* GaInAsSb (space group P3m1), (11-20) surface, 4.4 Å film: MS2 electron affinity 3.73 eV